Compound & Symmetry & Method & Remark & Result \\
\hline
trigonal Bi$_3$InMnSc & P-3m1, No. 164 & r2SCAN+rVV10 & - & largest site-resolved magnetic moment 4.18 μ_B; magnetic polarization J 0.00 T; absolute spin polarisation at the Fermi level 0.00 %; min(E$_{non}$-FM) − E$_{FM}$ -210 meV per magnetic atom \\
CoAlCrBSe6 & C2/m & r2SCAN+rVV10 & - & largest site-resolved magnetic moment 2.86 μ_B; magnetic polarization J 0.00 T; absolute spin polarisation at the Fermi level 0.00 %; min(E$_{non}$-FM) − E$_{FM}$ -5 meV per magnetic atom \\
orthorhombic CoTi$_3$C$_4$ & Cmmm, No. 65 & DFT (r2SCAN) & - & largest site-resolved magnetic moment 0.39 μ_B; magnetic polarization J 0.00 T; absolute spin polarisation at the Fermi level 0.00 %; min(E$_{non}$-FM) − E$_{FM}$ -9 meV per magnetic atom \\
CuGaO3 & R-3m & DFT (r2SCAN) & - & largest site-resolved magnetic moment 0.99 μ_B; magnetic polarization J 0.00 T; min(E$_{non}$-FM) − E$_{FM}$ -1 meV per magnetic atom \\
triclinic AlGaMnTe$_4$ & P-1, No. 2 & r2SCAN+rVV10 & - & largest site-resolved magnetic moment 4.30 μ_B; magnetic polarization J 0.00 T; min(E$_{non}$-FM) − E$_{FM}$ -101 meV per magnetic atom \\
AgCrVO4 & P-1 & r2SCAN+U & the magnetic order is undecided & largest site-resolved magnetic moment 2.42 μ_B; magnetic polarization J 0.50 T; min(E$_{non}$-FM) − E$_{FM}$ 0.0 meV per magnetic atom \\
cubic SnMnV$_6$ & Pm-3, No. 200 & DFT (r2SCAN) & - & largest site-resolved magnetic moment 2.73 μ_B; magnetic polarization J 0.03 T; absolute spin polarisation at the Fermi level 1 %; min(E$_{non}$-FM) − E$_{FM}$ 116 meV per magnetic atom \\
Ru2VSi & Fm-3m & DFT (r2SCAN) & the magnetic order is undecided & largest site-resolved magnetic moment 0.94 μ_B; magnetic polarization J 0.00 T; absolute spin polarisation at the Fermi level 0.00 %; min(E$_{non}$-FM) − E$_{FM}$ -3 meV per magnetic atom \\
triclinic Ga$_2$PtCoO$_6$ & P-1, No. 2 & r2SCAN+U & - & largest site-resolved magnetic moment 2.58 μ_B; magnetic polarization J 0.00 T; min(E$_{non}$-FM) − E$_{FM}$ -4 meV per magnetic atom \\
tetragonal V$_4$Cu$_{11}$O$_{16}$ & P-4m2, No. 115 & DFT (r2SCAN) & the magnetic order is undecided & largest site-resolved magnetic moment 0.10 μ_B; magnetic polarization J 0.03 T; absolute spin polarisation at the Fermi level 91 %; min(E$_{non}$-FM) − E$_{FM}$ 3 meV per magnetic atom \\
CoGaTaS5 & P3m1 & r2SCAN+rVV10 & the magnetic order is undecided & largest site-resolved magnetic moment 0.21 μ_B; magnetic polarization J 0.04 T; absolute spin polarisation at the Fermi level 41 %; min(E$_{non}$-FM) − E$_{FM}$ 0.0 meV per magnetic atom \\
monoclinic MnCoBO$_5$ & P2$_1$/c, No. 14 & r2SCAN+U & - & largest site-resolved magnetic moment 2.53 μ_B; magnetic polarization J 0.00 T; min(E$_{non}$-FM) − E$_{FM}$ -9 meV per magnetic atom \\
trigonal GaZnMn$_4$ & P3m1, No. 156 & DFT (r2SCAN) & the magnetic order is undecided & largest site-resolved magnetic moment 3.76 μ_B; magnetic polarization J 0.98 T; absolute spin polarisation at the Fermi level 28 %; min(E$_{non}$-FM) − E$_{FM}$ -58 meV per magnetic atom \\
Na2FeOsO6 & P21/c & r2SCAN+U & - & largest site-resolved magnetic moment 3.92 μ_B; magnetic polarization J 0.43 T; absolute spin polarisation at the Fermi level 100 %; min(E$_{non}$-FM) − E$_{FM}$ 29 meV per magnetic atom \\
MnMo2O4 & Fd-3m & r2SCAN+U & the magnetic order is undecided & largest site-resolved magnetic moment 4.08 μ_B; magnetic polarization J 0.00 T; min(E$_{non}$-FM) − E$_{FM}$ -138 meV per magnetic atom \\
LiCr4Se5 & I4/m & r2SCAN+rVV10 & - & largest site-resolved magnetic moment 3.48 μ_B; magnetic polarization J 0.94 T; absolute spin polarisation at the Fermi level 100 %; min(E$_{non}$-FM) − E$_{FM}$ 4 meV per magnetic atom \\
FeSb3O6 & Ia-3 & r2SCAN+U+rVV10 & - & largest site-resolved magnetic moment 3.96 μ_B; magnetic polarization J 0.00 T; min(E$_{non}$-FM) − E$_{FM}$ -19 meV per magnetic atom \\
tetragonal Ni$_3$NbSe$_5$ & P4/mmm, No. 123 & r2SCAN+rVV10 & - & largest site-resolved magnetic moment 0.99 μ_B; magnetic polarization J 0.00 T; absolute spin polarisation at the Fermi level 0.00 %; min(E$_{non}$-FM) − E$_{FM}$ -57 meV per magnetic atom \\
triclinic WCrCoCaSe$_6$ & P1, No. 1 & DFT (r2SCAN) & the magnetic order is undecided & largest site-resolved magnetic moment 2.98 μ_B; magnetic polarization J 0.01 T; absolute spin polarisation at the Fermi level 18 %; min(E$_{non}$-FM) − E$_{FM}$ -16 meV per magnetic atom \\
tetragonal Sr$_5$O$_4$ & P4/nmm, No. 129 & DFT (r2SCAN) & the magnetic order is undecided & largest site-resolved magnetic moment 0.05 μ_B; magnetic polarization J 0.01 T; absolute spin polarisation at the Fermi level 28 % \\
tetragonal Be$_3$Ni$_6$MnSi$_2$ & P4/nmm, No. 129 & revTPSS & the magnetic order is undecided & largest site-resolved magnetic moment 3.40 μ_B; magnetic polarization J 0.42 T; absolute spin polarisation at the Fermi level 11 % \\
trigonal Be$_2$VMg & P3m1, No. 156 & DFT (r2SCAN) & the magnetic order is undecided & largest site-resolved magnetic moment 1.82 μ_B; magnetic polarization J 0.00 T; absolute spin polarisation at the Fermi level 0.00 % \\
cubic Ni$_3$Ca$_2$ & P4$_3$32, No. 212 & DFT (r2SCAN) & - & largest site-resolved magnetic moment 0.36 μ_B; magnetic polarization J 0.09 T; absolute spin polarisation at the Fermi level 52 %; min(E$_{non}$-FM) − E$_{FM}$ 10 meV per magnetic atom \\
YCoGaTe5 & P4/nmm & r2SCAN+rVV10 & the magnetic order is undecided & largest site-resolved magnetic moment 1.23 μ_B; magnetic polarization J 0.00 T; absolute spin polarisation at the Fermi level 0.00 %; min(E$_{non}$-FM) − E$_{FM}$ 0.0 meV per magnetic atom \\